Simulation summary

When AlInGa₂Sb₄ (space group P3m1) (superlattice period 1 + 1) is calculated with WC (remark: doubtful: it includes the strain energy of another functional's geometry), the formation energy from the elements is -0.07 eV per atom.

We ran LDA on Pd₂PbGe (space group Pmn2₁) and found that its formation energy from the elements is -0.39 eV per atom.

We ran GGA-PBE on Cd₂STe (space group P3m1) and found that its formation energy from the elements is -0.50 eV per atom.

When Co₂Ni₂GeSi₃ (space group Pm) is calculated with SevenNet-0 (machine-learned potential), the formation energy from the elements is -0.48 eV per atom.

We ran MACE-MPA-0 (machine-learned potential) on AgAlTe₂ (space group I-42d) and found that its formation energy from the elements is -0.39 eV per atom.

We ran PET-OMat-S (machine-learned potential) on MoGeSi (space group Cmmm) and found that its formation energy from the elements is -0.27 eV per atom.

We ran GGA-PBE on TiNbSiGe (space group Pmm2) and found that its formation energy from the elements is -0.37 eV per atom.

When FeCoB2 (space group Pmn21) is calculated with MACE-MPA-0 (machine-learned potential), the formation energy from the elements is -0.37 eV per atom.

We ran GGA-PBEsol on Ca2N (space group R-3m) and found that its formation energy from the elements is -0.86 eV per atom.

When Li₂Al₃Ag₃ (space group Pmmm) (superlattice period 1 + 1) is calculated with GGA-PBEsol, the formation energy from the elements is -0.19 eV per atom.

When cubic BaSnO3 (space group Pm-3m) is calculated with GGA-PBE, the formation energy from the elements is -2.05 eV per atom.

When CdZnTe₂ (space group I-42d) is calculated with GGA-PBEsol, the formation energy from the elements is -0.39 eV per atom.

We ran GGA-PBEsol on ScTaRu₂ (space group Fm-3m) and found that its formation energy from the elements is -0.60 eV per atom.

We ran optB88-vdW on TiPtSiGe (space group P2₁) (superlattice period 2 + 2) and found that its formation energy from the elements is -0.48 eV per atom.

We ran r²SCAN on WSSe (space group Cm) (remark: doubtful: it includes the strain energy of another functional's geometry) and found that its formation energy from the elements is -0.74 eV per atom.

When WMoS₄ (space group P-6m2) is calculated with optB86b-vdW (remark: doubtful: it includes the strain energy of another functional's geometry), the formation energy from the elements is -1.02 eV per atom.

We ran GGA-PBEsol on ZrNbTi₂Ge₄ (space group P2/m) (superlattice period 2 + 2) and found that its formation energy from the elements is -0.50 eV per atom.

We ran GGA-PBE on NaLiSb2Se4 (space group P21/m) (2 + 2 superlattice) and found that its formation energy from the elements is -0.62 eV per atom.

We ran LDA on perovskite CsCdF₃ and found that its formation energy from the elements is -2.59 eV per atom.

When MnFeC₂O₆ (space group R32) (superlattice period 2 + 2) is calculated with WC (remark: not the ground state; doubtful: it includes the strain energy of another functional's geometry), the formation energy from the elements is -1.20 eV per atom.

When MgZnCd₂O₄ (space group P4/mmm) (superlattice period 1 + 1) is calculated with GGA-PBEsol, the formation energy from the elements is -1.47 eV per atom.

We ran SevenNet-0 (machine-learned potential) on InGaAl₂O₆ (space group Pm) (superlattice period 2 + 2) and found that its formation energy from the elements is -2.30 eV per atom.

When TaNbC2 (space group Pmm2) is calculated with r²SCAN, the formation energy from the elements is -0.27 eV per atom.

We ran PBE+D3(BJ) on TaSnSe₂S₂ (space group Pm) (superlattice period 1 + 1) and found that its formation energy from the elements is -0.66 eV per atom.